Computed values

Within r²SCAN, the (10-10) surface plane of wurtzite indium(III) phosphide in #186 (14.3 Å film) is found to have an electron affinity (EA) of 3.9 eV. When InP (cubic, F-43m) is measured, the electron affinity is 4.38 eV.